First-principles data

r2SCAN run on Rb2GaAlSn4 in P21, #4 finished: shear modulus of elasticity = 28 GPa, Young's modulus (Y) = 67 GPa
r2SCAN run on Hf5Si3 in I4/mcm, #140 finished: shear modulus of elasticity = 86 GPa, Young's modulus (Y) = 216 GPa